Simulation summary

r²SCAN gives silicon dioxide (space group P3₁21) (α-quartz structure, in tension along [2-1-10], other stresses relaxed) a separation of the silicon–oxygen neighbours most extended by the load at 0% applied tensile strain of 1.617 Å, a separation of the silicon–oxygen neighbours most extended by the load at 1% applied tensile strain of 1.617 Å, a separation of the silicon–oxygen neighbours most extended by the load at 2.5% applied tensile strain of 1.617 Å, a separation of the silicon–oxygen neighbours most extended by the load at 5% applied tensile strain of 1.620 Å, a separation of the silicon–oxygen neighbours most extended by the load at 7.5% applied tensile strain of 1.625 Å and a separation of the silicon–oxygen neighbours most extended by the load at 10% applied tensile strain of 1.634 Å.